Calculated properties

the gas-phase dissociative ionization e⁻ + TiH3(SH) → TiH2(SH)⁺ (rearranged) + H + 2 e⁻ / B2GP-PLYP-D3(BJ)//ωB97X-D3(BJ) (remark: not checked against measurements) / 0 K thermochemical threshold energy 9.40 eV
gas-phase dissociative electron attachment e⁻ + Ir(Me-amd)(CO) → Ir(Me-amd)⁻ (rearranged) + CO, Me-amd: N,N'-dimethylacetamidinato / B2GP-PLYP-D3(BJ)//ωB97X-D3(BJ) (remark: not checked against measurements; includes a large, rough spin-orbit shift; spin-contaminated) / 0 K thermochemical threshold energy 2.77 eV